First-principles data

PBEsol gives orthorhombic TiCoSi (space group Pnma) (uniaxial strain ∥ [100]: +2%, transverse dimensions constant) a 589 nm reflectivity of 57.25 %, a n at 589 nm of 3.612, an optical constant k at λ = 589 nm of 3.539, a n at 193 nm of 1.806 and an optical constant k at λ = 193 nm of 1.834.

AM05 predicts that orthorhombic AgAu (space group Pmma) has a 589 nm reflectivity of 74.45 %, a n at 589 nm of 0.805, an optical constant k at λ = 589 nm of 3.057, a n at 193 nm of 1.331 and an optical constant k at λ = 193 nm of 1.196.

r2SCAN gives tetragonal Ta4FeP (space group P4/mcc) (+2.4% (001) biaxial strain) a 589 nm reflectivity of 55.22 % and a n at 193 nm of 1.929.

PBEsol predicts that trigonal Pt3Pd2Cu (space group P-3m1) (at 6 gigapascals) has a 589 nm reflectivity of 73.97 %, a n at 589 nm of 1.952, an optical constant k at λ = 589 nm of 4.614, a n at 193 nm of 1.326 and an optical constant k at λ = 193 nm of 1.449.